Simulation summary

Crystal  Space group  Method  Remark  Result
K2NaH2F  Cm  PBEsol  -  average high-frequency dielectric constant 2.637; orientationally averaged refractive index in the long-wavelength limit 1.624
tetragonal AgRh2Si  P4/mmm  rSCAN  -  N(E) within ~0.2 eV of EF 0.454 states/eV per atom; average Fermi velocity 5.268 10⁵ m/s
K2V2Br5Cl  Amm2  vdW-DF2  not the ground state  calculated bandgap energy 0.71 eV
Cr4NiGaS8  F-43m  LDA  -  net spin moment 0.77 μB per atom